Computed values

MeCpH adsorbed on Hf/N-terminated HfN(100), MeCpH: 1-methylcyclopentadiene / rev-vdW-DF2 / d_min(C–Hf), adsorbate C to surface Hf: 2.40 Å / d_min(H–Hf), adsorbate H to surface Hf: 2.23 Å / maximum C-C bond length within the adsorbate: 1.57 Å
bare m-HfO2(-111) with adsorbed CH3, non-dissociative adsorption, θ = 0.76 nm⁻² / r2SCAN+rVV10 / d_min(C_ads-Hf_surf): 2.75 Å / largest change in C–H bond distance upon adsorption: 0.006 Å